an H interstitial defect near the SiO2–GaN(1-100) interface (amorphous SiO2 layer, 0.1 Å away from interface 1, bonded to 1 nitrogen atom(s) when the charge is +1 and 1 when it is -1) was studied in HSE06 (remark: one site in one model; shallow levels aren't counted; the H stays a proton, with its electrons on the stack's own atoms; its depth differs with its charge), where its lowest-energy charge state with the Fermi level at the GaN valence band edge equals 1 e and its equilibrium charge state with E_F at the conduction band edge of GaN equals -1 e.

a Si dangling bond with three N back-bonds where As replaces the Si, near the Si3N4/GaN interface on the polar faces (interface 2 between GaN (N face, (000-1)) and amorphous Si3N4, 1.0 Å into the Si3N4) was studied in HSE06 (remark: one site in one model; shallow levels aren't counted; includes a wider rearrangement of the stack), where its lowest-energy charge state with the Fermi level at the GaN valence band edge equals 1 e and its equilibrium charge state with E_F at the conduction band edge of GaN equals 0.00 e.